Computed values

We ran DFT (PBEsol) on paramontroseite VO₂ (ε_biax = +1.2% in the (010) plane) and found that its net magnetic moment is 0.33 μB/atom.